First-principles data

PBEsol predicts that Cu substituting for Si (site 1 of 3) in 6H-SiC in P63mc (1 in 24) has a ΔE<sub>sub</sub> of 4.95 eV.

HSE06 predicts that fluorine incorporated on the oxygen sublattice in Ba2O6SnY in Fm-3m, No. 225 (1 in 18) has a ΔE<sub>sub</sub> of -4.36 eV.

optB88-vdW predicts that an indium substitutional on silicon (InSi) in scheelite-type ZrSiO<sub>4</sub> (sublattice concentration 1/10) (remark: doubtful: it includes the strain energy of another functional's geometry) has a ΔE<sub>sub</sub> of 6.22 eV.

r²SCAN+SOC predicts that an aluminum substitutional on zinc (AlZn) in Ba<sub>2</sub>ZnSi<sub>3</sub> in Fmmm (sublattice concentration 1/4) (remark: doubtful: it includes the strain energy of another functional's geometry) has a ΔE<sub>sub</sub> of 0.30 eV.

MACE-MPA-0 (machine-learned potential) gives an arsenic substitutional on phosphorus (AsP) in Y<sub>6</sub>SbP<sub>2</sub>Se<sub>3</sub> in P-1 (sublattice concentration 1/6) a ΔE<sub>sub</sub> of 0.27 eV.

r²SCAN+SOC predicts that a sodium substitutional on barium (NaBa) in BaCuSi<sub>2</sub>P<sub>3</sub> in P2<sub>1</sub>/m (sublattice concentration 1/6) (remark: doubtful: it includes the strain energy of another functional's geometry) has a ΔE<sub>sub</sub> of 2.72 eV.

optPBE-vdW predicts that a sulfur substitutional on nitrogen (SN) (site 2 of 4) in In<sub>3</sub>N<sub>2</sub>P in P1 (sublattice concentration 1/16) (remark: doubtful) has a ΔE<sub>sub</sub> of -1.30 eV.

r2SCAN predicts that a cadmium substitutional on zinc (CdZn) in CaRhZn in C2/m (sublattice concentration 1/12) has a ΔE<sub>sub</sub> of 0.39 eV.

PBEsol predicts that a tellurium substitutional on selenium (TeSe) in NiSeO<sub>4</sub> in Cmcm (sublattice concentration 1/6) (remark: doubtful: two programs disagree under PBEsol) has a ΔE<sub>sub</sub> of -0.27 eV.

r²SCAN+D3(BJ) gives a bismuth substitutional on tin (BiSn) in Mg<sub>4</sub>HfSnO<sub>8</sub> in F-43m (sublattice concentration 1/4) a ΔE<sub>sub</sub> of 2.66 eV.

PBEsol predicts that a zinc substitutional on palladium (ZnPd) (site 3 of 4) in Ti<sub>2</sub>Pd<sub>9</sub>Ge in P4/mmm (sublattice concentration 1/36) has a ΔE<sub>sub</sub> of 0.24 eV.

rVV10 gives a tin substitutional on tantalum (SnTa) (site 1 of 2) in 4Hc-TaSe<sub>2</sub> in P6<sub>3</sub>mc (sublattice concentration 1/12) a ΔE<sub>sub</sub> of 2.99 eV.

HSE06 gives a silicon substitutional on germanium (SiGe) (4-fold site) in Sr<sub>2</sub>Ir<sub>4</sub>InGe<sub>3</sub> in C222 (sublattice concentration 1/9) (remark: doubtful: it includes the strain energy of another functional's geometry) a ΔE<sub>sub</sub> of -0.24 eV.

HSE06 gives an aluminum substitutional on arsenic (AlAs) (site 1 of 2) in La<sub>5</sub>As<sub>4</sub>S in Fmmm (sublattice concentration 1/12) a ΔE<sub>sub</sub> of 3.87 eV.

HSE06 predicts that a nitrogen substitutional on carbon (NC) (site 1 of 2) in Mo<sub>2</sub>C in P-31m (sublattice concentration 1/9) has a ΔE<sub>sub</sub> of -0.43 eV.

HSE06 predicts that the I_Te defect (site 2 of 2) in Ag2ZnSnSTe3 in Cm (1 in 12) (remark: doubtful: it includes the strain energy of another functional's geometry) has a ΔE<sub>sub</sub> of 0.29 eV.